Simulation summary

* amorphous In-Ga oxide (In:Ga = 2:1), O atom (neighbours Ga at 1.91 Å (which has 4 O), Ga at 1.95 Å (6 O), In at 2.15 Å (4 O); 2.25 Å from the defect) at an O vacancy holding one H (charge +1; as H on metal; the missing O was bonded to 2 In and 1 Ga; nearest metals Ga at 1.9 Å, In at 2.0 Å, In at 2.1 Å, Ga at 3.4 Å and In at 3.6 Å): HSE06 ΔSCF on r2SCAN geometries (remark: not checked against measurements; a learned potential made the glass; without the cell's charged background, about 0.2 eV higher per unit of positive charge) E<sub>B</sub>(O 1s) − ⟨E<sub>B</sub>(O 1s, defect-free film)⟩ 0.03 eV
* gaseous Sn(NMe2)2: PBE0-D3(BJ) Sn-N internuclear separation (center-ligand) 2.044 Å, IAO atomic charge at the Sn center 0.67 e, QTAIM charge on the central Sn 1.09 e
* gaseous BiH3, name: bismuth trihydride: ωB97M-V//ωB97X-D3(BJ) Bi 6p component of the MO emptied upon vertical ionization 62 %, H 1s component of the MO emptied upon vertical ionization 23 %, Bi 6s component of the MO emptied upon vertical ionization 14 %, root-mean-square orbital radius r<sub>rms</sub> of the electron removed by vertical ionization 1.7 Å
* β-Ga2O3 (C2/m) with Si on 2.5% of the Ga sites (9.5×10²⁰ cm⁻³), periodic array of neutral dopants, site beside 4 O, at the undoped r2SCAN lattice, no spin-orbit coupling: LAK on r2SCAN geometries (remark: not checked against measurements) M<sub>rms</sub>·V<sub>cell</sub> for dopant scattering of electrons (q = 0.67 Å⁻¹, states 1.19 eV from E<sub>c</sub>) 2 eV Å³